Computed values

Formula, Space group, Case, Method, Remark, Result
β-NaS, P6₃/mmc, +3% biaxial strain in the (11-20) plane, PBE+D3, -, "energy relative to the unstrained cell 5.996 meV/atom; mean in-plane stress, positive in tension 1.325 GPa"
WMoCo₂Al₄, Pmm2, +0.5% biaxial strain in the (001) plane, PET-OMat-S (machine-learned potential), not the ground state, "energy relative to the unstrained cell 0.476 meV/atom; mean in-plane stress, positive in tension 1.109 GPa"
ilmenite-type MnSnO₃, R3̄, +1.5% uniaxial strain along [1-100], PET-OMat-S (machine-learned potential), -, "energy relative to the unstrained cell 1.463 meV/atom; uniaxial stress, positive in tension 2.531 GPa"
PbSbAsO₆, P3̄1c, +1.2% biaxial strain in the (0001) plane, r2SCAN+rVV10, doubtful: it includes the strain energy of another functional's geometry, energy relative to the unstrained cell 7.583 meV/atom
ordered GeTe₀.₇₅S₀.₂₅, -, "nanosheet, +1.6% biaxial strain in its plane", DFT (PBE), -, "energy relative to the unstrained cell 2.930 meV/atom; mean in-plane stress, positive in tension 0.711 N/m"
In3AlN3Sb, Pmm2, +2.4% shear strain between [100] and [001], PET-OMat-S (machine-learned potential), -, energy relative to the unstrained cell 1.700 meV/atom; shear stress 1.157 GPa
ordered Hf₀.₇₅Zr₀.₂₅O₂, P4̄2m, "+1% uniaxial strain along [001], other dimensions held", PET-MAD-S 1.6 (machine-learned potential), -, "energy relative to the unstrained cell 1.132 meV/atom; uniaxial stress, positive in tension 3.099 GPa"
Cs₂Pb₂Cl₃Br₃, P4̄m2, +1% biaxial strain in the (001) plane, PET-MAD-S 1.6 (machine-learned potential), -, "energy relative to the unstrained cell 1.446 meV/atom; mean in-plane stress, positive in tension 0.529 GPa"
Mg₅Hg₃S₄Se₄, R3m, "+3% biaxial strain in the (0001) plane, other dimensions held", DFT (PBE), -, "energy relative to the unstrained cell 15.32 meV/atom; mean in-plane stress, positive in tension 2.958 GPa"
Sn₂Ge₂SeSTe₂, Pm, -3% biaxial strain in the (001) plane, rev-vdW-DF2, doubtful, energy relative to the unstrained cell 13.07 meV/atom
tetradymite-type Sb₂SeTe₂, R3̄m, +2% biaxial strain in the (0001) plane, r2SCAN+rVV10, -, "energy relative to the unstrained cell 6.089 meV/atom; mean in-plane stress, positive in tension 1.557 GPa"
Fe4CoPt5, P4/mmm, -2.25% uniaxial strain along [100], DFT (PBEsol), doubtful, energy relative to the unstrained cell 9.032 meV/atom
ZrPtSe₄, P2/c, -0.5% biaxial strain in the (100) plane, PET-MAD-S 1.6+D3(BJ) (machine-learned potential), -, "energy relative to the unstrained cell 0.306 meV/atom; mean in-plane stress, positive in tension -0.431 GPa"
MnN₂O₆, Pa3̄, -2% uniaxial strain along [111], PET-OMat-S (machine-learned potential), -, "energy relative to the unstrained cell 0.726 meV/atom; uniaxial stress, positive in tension -0.871 GPa"
TeSe₁₁, C2, +2.4% biaxial strain in the (001) plane, PBE+D3(BJ), -, "energy relative to the unstrained cell 2.334 meV/atom; mean in-plane stress, positive in tension 0.643 GPa"
In₄GaAlN₆, Cm, -2% uniaxial strain along [001], DFT (PBE), doubtful: it includes the strain energy of another functional's geometry, energy relative to the unstrained cell 5.844 meV/atom
ZnSiN₂, R3m, -1.5% biaxial strain in the (10-10) plane, DFT (PBEsol), -, "energy relative to the unstrained cell 5.840 meV/atom; mean in-plane stress, positive in tension -5.622 GPa"
SnSiO4, C2, -2% biaxial strain in the (001) plane, MACE-MPA-0 (machine-learned potential), -, "energy relative to the unstrained cell 2.537 meV/atom; mean in-plane stress, positive in tension -1.077 GPa"
NbWMo₂S₈, P3m1, +1.5% biaxial strain in the (0001) plane, GFN1-xTB (tight binding), -, "energy relative to the unstrained cell 4.669 meV/atom; mean in-plane stress, positive in tension 2.728 GPa"
MgZnGa₄O₈, F4̄3m, -1.2% biaxial strain in the (110) plane, DFT (PBE), -, "energy relative to the unstrained cell 3.307 meV/atom; mean in-plane stress, positive in tension -3.852 GPa"
Ag₂Cu₃NiSn₂, Pm, -3% biaxial strain in the (100) plane, DFT (PBE), doubtful, energy relative to the unstrained cell 8.902 meV/atom
ordered Ge₀.₅Si₀.₅O₂, P2₁, -2.4% biaxial strain in the (100) plane, PET-OMat-S (machine-learned potential), -, "energy relative to the unstrained cell 2.810 meV/atom; mean in-plane stress, positive in tension -1.230 GPa"
SrCaTi2O6, Cmcm, -2.25% biaxial strain in the (010) plane, DFT (PBEsol), -, "energy relative to the unstrained cell 11.13 meV/atom; mean in-plane stress, positive in tension -6.590 GPa"
ordered Ge₀.₅₆₂₅Si₀.₄₃₇₅, P3m1, +1.5% biaxial strain in the (10-10) plane, Tersoff (force field), -, "energy relative to the unstrained cell 5.325 meV/atom; mean in-plane stress, positive in tension 2.608 GPa"
anti-K2NiF4-type Sr₄Sb₂O, -, +2.25% shear strain between [100] and [001], DFT (PBEsol), -, energy relative to the unstrained cell 1.172 meV/atom; shear stress 0.560 GPa
TaCl₂I₂, Immm, +6.75% shear strain between [010] and [100], rev-vdW-DF2, -, energy relative to the unstrained cell 3.689 meV/atom; shear stress 0.555 GPa
CaF2, Fm-3m, +2% uniaxial strain along [001], revPBE+D3(BJ), -, "energy relative to the unstrained cell 2.465 meV/atom; uniaxial stress, positive in tension 2.662 GPa"
MnFe₂, C2/m, -1.6% biaxial strain in the (010) plane, MEAM (force field), -, "energy relative to the unstrained cell 2.526 meV/atom; mean in-plane stress, positive in tension -2.201 GPa"
rhombohedral LaGaO₃, -, -1.5% biaxial strain in the (0001) plane, PET-OMAD-S (machine-learned potential), -, "energy relative to the unstrained cell 6.281 meV/atom; mean in-plane stress, positive in tension -5.553 GPa"
AgIn5S8, F-43m, +2% biaxial strain in the (001) plane, DFT (PBEsol), -, "energy relative to the unstrained cell 2.799 meV/atom; mean in-plane stress, positive in tension 1.036 GPa"
Y₂Sc₂InN₅, I4/mmm, "+1% biaxial strain in the (001) plane, other dimensions held", DFT (PBE), -, "energy relative to the unstrained cell 3.046 meV/atom; mean in-plane stress, positive in tension 3.801 GPa"
Li₆CdIn₅, P3m1, -0.8% biaxial strain in the (0001) plane, DFT (PBEsol), -, "energy relative to the unstrained cell 1.163 meV/atom; mean in-plane stress, positive in tension -0.948 GPa"